The vacancy–Mn complex (V_N–Mn_Ga) in wurtzite gallium nitride (charge +2, spin 3/2, about Cs symmetry, nucleus: Mn with 3 N at 1.90 to 1.91 Å, part of the defect and with the most spin) was studied in HSE (remark: transition-metal guests' couplings missed their lab check; may be spin-contaminated; the orbital term is left out, and may be large), where its smallest-magnitude principal value of the ⁵⁵Mn hyperfine tensor equals -14.9 MHz, its intermediate-magnitude principal value of the ⁵⁵Mn hyperfine tensor equals 24.4 MHz, its largest-magnitude principal value of the ⁵⁵Mn hyperfine tensor equals -55.5 MHz and its core-polarization (CP) term of the ⁵⁵Mn isotropic HFCC equals -307 MHz.